Calculated properties

Al3InGa2Se4S2 [Cm]; PET-OMat-S+D3(BJ) (machine-learned potential); volume: 24.3 Å³/atom
Ni₂AlBi [Pmn2₁]; optB88-vdW; volume: 16.5 Å³/atom
Si$_3$Ge$_2$Sn [P3m1, No. 156]; r2SCAN; volume: 23.2 Å³/atom
Si2CN4 [Aea2]; non-SCC DFTB (tight binding); volume: 11.8 Å³/atom
HfNi4As2 [P42/mnm]; PBEsol; volume: 12.9 Å³/atom
Al$_2$ZrO$_5$ [Cmcm, No. 63]; PBEsol; volume: 11.1 Å³/atom
Ba$_6$GaBiO$_2$ [P4/mmm, No. 123]; r2SCAN+rVV10; volume: 31.7 Å³/atom
PtPdSi$_2$ [P2$_1$/m, No. 11]; PET-OMAD-S (machine-learned potential); volume: 14.7 Å³/atom